Si(110), with one H on each top Si atom versus amorphous HfO2 with 6.7 OH per nm², initial uptake of MoO2Cl2 with no inhibitor, gas-phase precursor at a pressure of 10 Pa / transition-state theory on rev-vdW-DF2//r2SCAN+rVV10 (no better than guessing on published processes) (remark: this method missed its lab check on sticking probabilities; first steps on ideal surfaces, not a film's selectivity; one patch of a glass that a learned potential made; this approach missed its lab check on selectivity; uptake on H-terminated Si(110) is rough) / log10 of the uptake rate on H-terminated Si(110) over that on HfO2 (550 °C) -8.4